Calculated properties

According to r2SCAN ΔSCF, the B_Mg–B_Mg pair in magnesium monoxide (charge +2, atom: O with 1 B at 1.38 Å and 3 Mg at 2.07 to 2.15 Å, 1.4 Å from the defect) (remark: such values missed their lab check) has an O 1s core-level shift (CLS) referenced to the ideal bulk crystal of 2.23 eV, an initial-state O 1s binding-energy shift with respect to the pristine crystal of 1.95 eV and a final-state contribution to the O 1s core-level shift relative to the perfect crystal of 0.28 eV.
According to r2SCAN ΔSCF, an O atom (of a hydroxyl; neighbours Ga at 1.86 Å (which has 4 O), Ga at 1.88 Å (5 O); H at 0.994 Å; 0.99 Å from the defect) at interstitial H (charge +1; as a hydroxyl; nearest metals Ga at 2.5 Å, Ga at 2.6 Å, Ga at 2.8 Å, Ga at 2.9 Å and In at 3.1 Å) in a-InGaO (In:Ga = 1:2) (remark: a learned potential made the glass; includes a lasting rearrangement of the glass; without the cell's charged background, about 0.2 eV higher per unit of positive charge) has an O 1s core-level binding energy shift relative to the O average in the defect-free film of 1.60 eV.
According to HSE06 ΔSCF on r2SCAN geometries, N on O's site next to interstitial H in rhombohedral LaAlO3 [R-3c] (charge 0, atom: O with 2 Al at 1.91 Å and 4 La at 2.44 to 2.82 Å, 4.7 Å from the defect) (remark: such values missed their lab check) has an O 1s core-level shift (CLS) referenced to the ideal bulk crystal of 0.09 eV.
According to r2SCAN ΔSCF on HSE06 geometries, an O atom (bonded to 3 Al at 1.81 to 2.02 Å; 4.3 Å from the defect's centre; 5.2 Å into the amorphous Al2O3 from the interface) at an O vacancy (charge +2; 5.1 Å into the amorphous Al2O3 from the interface) in a stack of amorphous Al2O3 on an amorphous InGaZn4O7 substrate (remark: atoms' shifts narrowly missed their lab check; one small model of the interface; includes a wider rearrangement of the stack) has an O 1s BE shift (reference: mean peak position inside the amorphous Al2O3, defect absent) of 0.75 eV.
At the PBEsol ΔSCF on r2SCAN+rVV10 geometries level, an O atom (in C3H7O; bonded to C, and to Hf of the surface; accepting an H bond from O) of reacted iPrOH (split into C3H7O (on Hf) and H (on O)) on bare monoclinic HfO2(001) (coverage 0.95 per nm²) (remark: not checked against measurements; the surface is metastable, as it has a lower form; other products may be lower) shows a core-electron binding-energy shift of O 1s relative to O bonded to H and C in isopropanol vapour of -1.78 eV.
According to HSE06 ΔSCF on r2SCAN geometries, O on P's site next to Si on In's site in zinc-blende InP [F-43m] (charge 0, atom: O with 1 Si at 1.62 Å and 1 In at 2.25 Å, part of the defect) (remark: such values missed their lab check; one k-point can split like atoms by about 0.3 eV) has an O 1s core-level shift with respect to O_P in the +1 charge state of -0.58 eV.
At the HSE06 ΔSCF level, an O atom (bonded to 1 Ga at 1.90 Å, 1 Zn at 1.99 Å and 1 Hf at 2.03 Å; 3.1 Å from the defect's centre; 0.2 Å into the amorphous InGa3Zn2O8 from the interface) at a Ga vacancy with added 3 H (charge 0; 2.5 Å into the amorphous InGa3Zn2O8 from the interface) in a stack of amorphous HfO2 on an amorphous InGa3Zn2O8 substrate (remark: atoms' shifts narrowly missed their lab check; one small model of the interface) shows an O 1s core-level shift relative to the same atom in the defect-free structure of 0.07 eV.
At the r2SCAN ΔSCF level, the O atom (of those within 4 Å) whose 1s level changes most at an O vacancy (charge +2) in a-InGaZnO (In:Ga:Zn = 5:1:6) (remark: not checked against measurements; a learned potential made the glass; without the cell's charged background, about 0.2 eV higher per unit of positive charge; some sites aren't minima in HSE06; some sites include a lasting rearrangement of the glass) shows an average O 1s chemical shift from the mean oxygen binding energy in the defect-free film (28 sites) of 0.41 eV, an O 1s chemical shift with respect to the average O 1s binding energy in the defect-free film, lowest of 28 sites of -0.91 eV, an O 1s core-level binding energy shift relative to the O average in the defect-free film (maximum over 28 sites) of 1.28 eV, a ΔE_B(O 1s) averaged over the 3 sites with a first coordination shell of 2 In and 1 Zn, measured from the mean O value in the film without defects of 0.13 eV, a ΔE_B(O 1s) relative to the O average in the defect-free film (mean of the 3 sites coordinated to 4 In) of 0.37 eV and a ΔE_B(O 1s) relative to the O average in the defect-free film (mean of the 5 sites coordinated to 1 In, 1 Ga and 2 Zn) of 0.66 eV.
According to r2SCAN ΔSCF on HSE06+D3(BJ) geometries, an O atom (bonded to 4 Hf at 2.11 to 2.34 Å; 2.4 Å from the defect's centre; 4.7 Å into the amorphous HfO2 from the interface) at an O vacancy (charge +2; 5.2 Å into the amorphous HfO2 from the interface) in a stack of a-HfO2/1L-WS2 heterostructure (remark: atoms' shifts narrowly missed their lab check; one small model of the interface; includes a wider rearrangement of the stack) has an O 1s core-level shift relative to the same atom in the defect-free structure of 0.94 eV.
According to LAK ΔSCF on r2SCAN geometries, an O atom (bonded to 2 Si at 1.61 to 1.66 Å with an angle of 138°; 2.4 Å from the defect's centre; 3.7 Å into the amorphous SiO2 from the electrode's outer plane) at an O vacancy (1.9 Å into the amorphous SiO2 from the electrode's outer plane) in a stack of amorphous SiO2 film with TiN(001) top and bottom electrodes and 1.7 × 10¹⁴ cm⁻² of extra oxygen (remark: atoms' shifts narrowly missed their lab check; one small model of the interface) has an O 1s core-level shift relative to the same atom in the defect-free structure of -0.82 eV.
According to PBEsol ΔSCF on HSE06 geometries, an O atom (bonded to 3 Hf at 2.04 to 2.12 Å; 1.3 Å from the defect's centre; 5.4 Å into the amorphous HfO2 from the interface) at an O vacancy (charge +2; 5.5 Å into the amorphous HfO2 from the interface) in a stack of amorphous HfO2 on amorphous In3GaZn2O8 (remark: atoms' shifts narrowly missed their lab check; one small model of the interface; includes a wider rearrangement of the stack; atoms move off their sites) has an O 1s BE shift (reference: mean peak position inside the amorphous HfO2, defect absent) of 0.26 eV, an initial-state contribution to the O 1s core-level shift relative to the mean line position inside defect-free amorphous HfO2 of 0.22 eV and a total minus initial-state O 1s BE shift, both measured from the mean line inside the amorphous HfO2 with the defect absent of 0.04 eV.
At the PBEsol ΔSCF on r2SCAN geometries level, an O atom (bonded to 3 Hf at 1.99 to 2.04 Å; 2.5 Å from the defect's centre; 4.7 Å into the amorphous HfO2 from the electrode's outer plane) at an O vacancy (3.8 Å into the amorphous HfO2 from the electrode's outer plane) in a stack of Ti3AlC(001)/a-HfO2/Ti3AlC(001) MIM structure (remark: atoms' shifts narrowly missed their lab check; one small model of the interface; the stack's own moments are left out; the shift's zero is unsure by a few tenths of an eV) shows a shift in the oxygen 1s core-electron binding energy from its mean between 3 and 5.5 Å from the metal in defect-free amorphous HfO2 of -0.20 eV, an initial-state part of the O 1s XPS chemical shift, measured from the mean line position 3–5.5 Å away from the metal in amorphous HfO2 with the defect absent of -0.23 eV and a core-hole screening contribution to the O 1s binding energy shift, referenced to the average over sites 3–5.5 Å from the metal in defect-free a-HfO2 of 0.03 eV.
According to LAK ΔSCF on r2SCAN geometries, an O atom (neighbours Ga at 1.84 Å (which has 5 O), Zn at 1.88 Å (4 O), Zn at 1.94 Å (4 O); 2.76 Å from the defect) at an O vacancy holding one H (charge +1; as H on metal; the missing O was bonded to 1 In, 1 Ga and 1 Zn; nearest metals Zn at 1.9 Å, In at 2.2 Å, In at 3.0 Å, Zn at 3.1 Å and Zn at 3.1 Å) in a-InGaZnO (In:Ga:Zn = 2:1:3) (remark: not checked against measurements; a learned potential made the glass; includes a lasting rearrangement of the glass; without the cell's charged background, about 0.2 eV higher per unit of positive charge) has an O 1s core-level binding energy shift relative to the O average in the defect-free film of -0.77 eV.
At the PBEsol ΔSCF on r2SCAN+rVV10 geometries level, an O atom (bonded to H and C, and to Al of the surface; donating an H bond to F) of intact adsorbed acetylacetone (enol) on AlN(0001) with 0.75 F per top-layer Al atom (at a coverage of 1.00/nm²) (remark: not checked against measurements; the slab has an unscreened polarization field; a bond of the surface opens) shows a core-level O 1s binding-energy shift relative to O bonded to H and C in gaseous Hacac of 1.74 eV.
According to HSE06 ΔSCF, an O atom (bonded to 2 Si at 1.61 to 1.62 Å with an angle of 142°; 2.9 Å from the defect's centre; 2.4 Å into the amorphous SiO2 from the interface) at an O vacancy with added Cl (charge +1; 0.4 Å into the amorphous SiO2 from the interface) in a stack of bilayer model 2 of a-SiO2 on top of a-InGaZnO4 (remark: atoms' shifts narrowly missed their lab check; one small model of the interface; includes a wider rearrangement of the stack; includes this model's interface dipole) has an O 1s BE shift (reference: mean peak position inside the amorphous InGaZnO4, defect absent) of 2.32 eV.
According to r2SCAN ΔSCF, an O atom (neighbours Ga at 1.84 Å (which has 4 O), Ga at 1.87 Å (4 O), Ga at 1.94 Å (4 O)) in non-crystalline Ga2O3 (pristine, quenched model 7) (remark: not checked against measurements; a learned potential made the glass) has an O 1s core-level binding energy shift relative to the O average in the defect-free film of 0.79 eV.